First-principles data

r2SCAN+D3(BJ)-ATM gives C$_{8}$H$_{20}$Cl$_{4}$Se$_{2}$Sn [No. 14] (under 0.5 GPa pressure) a calculated minimum direct energy gap of 3.074 eV.
GW (G0W0 from r2SCAN) gives SrInAlS$_{4}$ [No. 125] a calculated minimum direct energy gap of 4.235 eV.
HSE06+D3(BJ) gives BiSb$_{5}$S$_{2}$Te$_{7}$ [No. 8] a calculated minimum direct energy gap of 0.486 eV.
HSE06+D3(BJ) predicts that Zr$_{2}$Pt$_{2}$S$_{6}$TeSe [No. 1] has a calculated minimum direct energy gap of 1.247 eV and a harmonic mean of the directional hole effective masses of 0.520 m_e.
DD-RSH-CAM predicts that Bi$_{3}$NbO$_{7}$ [No. 20] ((010) in-plane biaxial strain of +1.6%) has a calculated minimum direct energy gap of 3.571 eV.
LDA+U gives BaAl$_{2}$TiO$_{6}$ [No. 148] a calculated minimum direct energy gap of 3.597 eV.
DFT (LDA) predicts that SiGe7 [P-4m2] (remark: doubtful: the gap is so narrow that the bands may be crossed or inverted) has a calculated minimum direct energy gap of 0.188 eV.
HSE06+D3 predicts that C$_{3}$H$_{9}$ClSn [No. 11] (under 1 GPa pressure) has a calculated minimum direct energy gap of 6.184 eV.